First-principles data

When Mg2BeN2 in R-3m is calculated with r2SCAN, the shear modulus G is 48 GPa and the E is 125 GPa.
We ran r2SCAN on a (210) slab of Sr21La6O26 in Fm-3m and found that its work function Φ is 2.67 eV.
We ran r2SCAN+rVV10 on CuBTe2 in I-42d and found that its enthalpy of formation is 0.10 eV/atom.
When Ag3Sn2Ge3P6 in I-43m (temperature: 900, bands: hse06, carriers: electrons, doping: 19) is calculated with strained cells' stresses (r2SCAN+rVV10), the longitudinal modulus used as AMSET input is 125 GPa.
We ran r2SCAN on a (110) slab of zinc blende gallium arsenide and found that its E_surf is 0.72 J m-2. As measured, it has a surface energy of 0.86 J/m² (zinc-blende, (110) face).
We ran perturbation theory (r2SCAN) on MgHg2S3 in Imm2 and found that its electronic relative permittivity εel provided to AMSET is 6.5.
We ran r2SCAN on Sb2P3N7 in C2/c and found that its enthalpy of formation is -0.21 eV/atom.
When iridium monoboride in F-43m is calculated with HSEsol, the net magnetization is 0.00 μB per atom.
When a (211) slab of YMgAlB6 in Pmma is calculated with r2SCAN, the work function Φ is 3.89 eV.
We ran r2SCAN on RbMn4O8 in C2/m and found that its bulk modulus B is 156 GPa.
We ran r2SCAN, harmonic on tungsten monoboride in Pnma and found that its softest optical mode frequency at the Γ point (r2SCAN, negative for an unstable mode) is 95 cm⁻¹, its highest optical phonon frequency at the Gamma point calculated with r2SCAN without LO/TO splitting is 695 cm⁻¹, its lowest cell-doubling phonon frequency (r2SCAN, negative if imaginary) is 37 cm⁻¹, its largest-magnitude imaginary frequency in the r2SCAN phonon spectrum (shown as negative, 0 if none) is 0 cm⁻¹, its upper limit of the r2SCAN phonon spectrum is 710 cm⁻¹ and its average phonon frequency ⟨ω⟩ calculated with r2SCAN is 363 cm⁻¹.
We ran r2SCAN with the coupling to phonons on Rh6Sn5Bi in P-6 and found that its linear specific heat coefficient at the r2SCAN level is 11.16 mJ/(mol K²).